At the r2SCAN level, Ge1 Ni1 O5 Zn2 (Cm, monoclinic) shows a density of 6.19 g/cm^3, an energy relative to the most stable decomposition products of 155 meV per atom and an E_coh of 4.35 eV/atom.
According to r2SCAN, RbY3S4 (R-3m) has a density of 4.15 g/cm^3, an energy relative to the most stable decomposition products of 9 meV per atom, an E_coh of 5.32 eV/atom and a N(EF) of 0.33 per eV per atom.
At the r2SCAN level, Li6SrIn (R-3m) shows a density of 2.05 g/cm^3, an energy relative to the most stable decomposition products of 49 meV per atom, an E_coh of 1.83 eV/atom and a N(EF) of 0.44 per eV per atom.
At the r²SCAN+D4 level, Br2 Cd3 F4 (R-3m, rhombohedral) shows a density of 5.80 g/cm^3 and an energy relative to the most stable decomposition products of 12 meV per atom.
According to r2SCAN, Br1 La3 Te4 (Pnma, orthorhombic) has a density of 6.00 g/cm^3, an energy relative to the most stable decomposition products of 79 meV per atom and an E_coh of 4.65 eV/atom.
At the r2SCAN level, Ca2 Li1 O4 Y1 (Fmm2, orthorhombic) shows a density of 3.78 g/cm^3 and an E_coh of 5.81 eV/atom.
At the r2SCAN level, Cu2 K4 Te5 (Imm2, orthorhombic) shows a density of 4.26 g/cm^3, an energy relative to the most stable decomposition products of 33 meV per atom, an E_coh of 2.80 eV/atom and a N(EF) of 0.02 per eV per atom.
According to optB86b-vdW, Cl3 Ga1 Pb1 (R3c, rhombohedral) has a density of 4.56 g/cm^3.
According to r²SCAN+rVV10, In1 K1 O1 (C2/m, monoclinic) has a density of 4.23 g/cm^3, an energy relative to the most stable decomposition products of 44 meV per atom and an E_coh of 3.43 eV/atom.
At the r2SCAN level, Ca2 S3 Y1 (P-3m1, trigonal) shows a density of 3.30 g/cm^3, an E_coh of 5.24 eV/atom and a N(EF) of 0.214 per eV per atom.
At the r2SCAN level, B3 Ru2 (P63/mmc, hexagonal) shows a density of 8.34 g/cm^3, an energy relative to the most stable decomposition products of -27 meV per atom, an E_coh of 6.59 eV/atom and a N(EF) of 0.19 per eV per atom. In the lab, it shows a density of 8.32 g/cm³ (hexagonal, theoretical density from lattice).
At the r2SCAN level, B1 Be1 Li7 (P-6m2, hexagonal) shows a density of 0.71 g/cm^3, an energy relative to the most stable decomposition products of 166 meV per atom, an E_coh of 2.23 eV/atom and a N(EF) of 0.33 per eV per atom.
According to r2SCAN, Ca1 P1 Pt5 (P4/mmm, tetragonal) has a density of 15.41 g/cm^3, an E_coh of 5.49 eV/atom and a N(EF) of 0.34 per eV per atom.
At the r2SCAN level, Ba1 Mo1 Os1 P2 (I-4m2, tetragonal) shows a density of 7.80 g/cm^3, an E_coh of 5.24 eV/atom and a N(EF) of 0.713 per eV per atom.
At the r²SCAN+rVV10 level, Ga2 Ge2 K1 (I4/mmm, tetragonal) shows a density of 4.94 g/cm^3, an E_coh of 3.17 eV/atom and a N(EF) of 0.19 per eV per atom.
According to r2SCAN, Al1 Li1 Mo2 O8 (P2, monoclinic) has a density of 4.81 g/cm^3, an energy relative to the most stable decomposition products of 32 meV per atom and an E_coh of 5.65 eV/atom. In the lab, Al1 Li1 Mo2 O8 (P-1) shows a density of 3.9 g/cm³ (single crystal).
According to r²SCAN+rVV10, GeClF (P21) has a density of 3.28 g/cm^3, an energy relative to the most stable decomposition products of 30 meV per atom and an E_coh of 3.65 eV/atom.
According to r2SCAN, VReO6 (P1) has a density of 5.31 g/cm^3 and an E_coh of 5.64 eV/atom.
At the r²SCAN+rVV10 level, 1T-NbTe2 shows a density of 7.10 g/cm^3, an energy relative to the most stable decomposition products of 34 meV per atom, an E_coh of 4.44 eV/atom and a N(EF) of 0.66 per eV per atom. Experimentally, NbTe2 (hexagonal) has a density of 7.6 g/cm³ (298 K).
At the r2SCAN level, RhZn2 (I4/mmm) shows a density of 9.61 g/cm^3, an E_coh of 3.17 eV/atom and a N(EF) of 0.244 per eV per atom.
At the r2SCAN level, AuTh2N2 (I4/mmm) shows a density of 10.97 g/cm^3, an energy relative to the most stable decomposition products of 0 meV per atom, an E_coh of 6.57 eV/atom and a N(EF) of 0.31 per eV per atom.
According to r2SCAN, Al1 O3 Sc1 (R-3, rhombohedral) has a density of 3.97 g/cm^3, an energy relative to the most stable decomposition products of 69 meV per atom and an E_coh of 6.74 eV/atom. In the lab, Al1 O3 Sc1 (perovskite, Pnma) shows a density of 4.28 g/cm³.
According to r2SCAN, paraelectric hexagonal YGaO3 has a density of 5.55 g/cm^3, an energy relative to the most stable decomposition products of 56 meV per atom and an E_coh of 6.07 eV/atom.
According to r²SCAN+rVV10, P1 Pt1 Y1 (P63/mmc, hexagonal) has a density of 9.26 g/cm^3, an energy relative to the most stable decomposition products of 9 meV per atom, an E_coh of 6.18 eV/atom and a N(EF) of 0.41 per eV per atom.